| crystal | space group | theory | result |
|---|---|---|---|
| ScRhCuSi<sub>2</sub> | F222 | LDA | near-Fermi-level density of states (DOS, window half-width ≈ 0.4 eV) 0.580 states/eV per atom |
| ScBi5Ga2O2 | I4/mmm | PBEsol | near-Fermi-level density of states (DOS, window half-width ≈ 0.4 eV) 0.529 states/eV per atom; ω<sub>max</sub>(Γ) of the simulation cell 537.8 cm-1 |
| Ta<sub>10</sub>MoW | C2/m | HSE06 | near-Fermi-level density of states (DOS, window half-width ≈ 0.4 eV) 0.905 states/eV per atom; ω<sub>max</sub>(Γ) of the simulation cell 213.6 cm-1 |
| Sn<sub>3</sub>InO | Pm-3m | LDA | near-Fermi-level density of states (DOS, window half-width ≈ 0.4 eV) 0.351 states/eV per atom |
| Sc2ZrTiAg8 | I4/mmm | PBEsol+SOC | near-Fermi-level density of states (DOS, window half-width ≈ 0.4 eV) 0.489 states/eV per atom; largest on-site spin moment 0.678 μB; maximum absolute local orbital moment 0.002 μB |
| MgHfZrIn<sub>3</sub> | I4/mmm | r²SCAN+D3(BJ)-ATM | near-Fermi-level density of states (DOS, window half-width ≈ 0.4 eV) 0.472 states/eV per atom |
| ZrTi2Pd3Zn6 | Imm2 | N12 | near-Fermi-level density of states (DOS, window half-width ≈ 0.4 eV) 0.496 states/eV per atom; mixing enthalpy with respect to F-43m TiPdZn<sub>2</sub> and F-43m ZrPdZn<sub>2</sub> 0.841 meV/atom |
| InGa5N3As3 | P3m1 | PBEsol | near-Fermi-level density of states (DOS, window half-width ≈ 0.4 eV) 0.189 states/eV per atom |
| W3Li2 | I4/mmm | r2SCAN | near-Fermi-level density of states (DOS, window half-width ≈ 0.4 eV) 0.797 states/eV per atom; ω<sub>max</sub>(Γ) of the simulation cell 435.7 cm-1 |
| Ta<sub>5</sub>Mo | P4/mmm | HSE06 | near-Fermi-level density of states (DOS, window half-width ≈ 0.4 eV) 0.911 states/eV per atom; ω<sub>max</sub>(Γ) of the simulation cell 224.8 cm-1 |
| FePt4Ni4 | I4/mmm | BEEF-vdW | near-Fermi-level density of states (DOS, window half-width ≈ 0.4 eV) 0.993 states/eV per atom; spin polarization around the Fermi energy -33.29 %; largest on-site spin moment 2.994 μB |
| B1 HfN | - | r2SCAN | near-Fermi-level density of states (DOS, window half-width ≈ 0.4 eV) 0.292 states/eV per atom |